Ba3SiO5 [P-43m], Al substituting for Si, 1 in 4
functional: AM05
remark: doubtful: it includes the strain energy of another functional's geometry
substitutional energy: 2.39 eV

IrCuIn4 [P4/mmm], neutral Cu vacancy, 24-atom cell, from the pure elements
functional: r2SCAN
defect formation energy: 0.34 eV

AgBO2 [C2/c]
functional: HSE06
cell volume per atom: 12.6 Å^3/atom

Ba2UCuO6 [I4/m, No. 87], (100) slab, 5.7 Å thin film
functional: r2SCAN
net spin moment: 0.10 μ_B/atom

AgCuO2 [P21/c, No. 14], (001) slab, 7.2 Å thin film
functional: PBEsol+D3
remark: doubtful: it includes the strain energy of another functional's geometry
surface energy σ: 1.41 J m⁻²

CuB2SnO6 [P-1, No. 2], neutral vacancy on the boron sublattice, periodic cell with 30 atoms
functional: HSE06
remark: doubtful
calculated maximum gap around the Fermi energy: 1.816 eV
calculated HOMO-LUMO energy gap ΔEHL: 1.816 eV
total magnetization of the cell: 2 μ_B
highest spin moment of any atom: 0.875 μ_B

CrRu2 [Pnma, No. 62], (010) slab, 8.0 Å thin film
functional: vdW-DF2
remark: doubtful: it includes the strain energy of another functional's geometry
surface energy σ: 2.10 J m⁻²

Sc3ZnGa3Ge2 [P-62m, No. 189], (10-10) slab, 5.9 Å thin film
functional: r²SCAN+D3(BJ)
calculated energy band gap: 0.00 eV

Au7In6Sn2 [R3, No. 146], zinc substituting for indium (11-fold site), substitution level 1/12
functional: HSE06
substitutional energy: -0.18 eV

B2 TiRu [Pm-3m], Rh substituting for Ti, 1 in 16
functional: rev-vdW-DF2
density of states N(E) averaged over approximately EF ± 0.4 eV: 0.469 states/eV per atom

Pd3Ni, (0001)-oriented slab, thickness ≈ 9 Å, Zn substituted for the outermost Pd
functional: SOGGA
density of states N(E) averaged over approximately EF ± 0.2 eV: 0.719 states/eV per atom

Sc3Hf2Sb3 [P63/mcm, No. 193], bismuth substituting for antimony, substitution level 1/12
functional: r2SCAN
density of states N(E) averaged over approximately EF ± 0.4 eV: 0.595 states/eV per atom